We ran PET-MAD-S 1.6 (machine-learned potential) on Zr2WTi2C5 in R3m (R3m chemical order, 25% hetero-pairs) and found that its mean atomic volume is 11.3 Å^3/atom. When BaSr2Mg3O6 in C2 is calculated with DFT-HSE06, the mean atomic volume is 15.8 Å^3/atom. We ran DFT-HSE06 on Cu2HfSSe2 in C2/m (uniaxial strain ∥ [010]: +2.4%) and found that its d_max from Se to its first coordination shell is 2.862 Å and its mean transverse strain ε_trans is -0.683 %. We ran DFT-PBEsol on Pd3Te2 in Cmcm and found that its ΔEf is -0.35 eV per atom.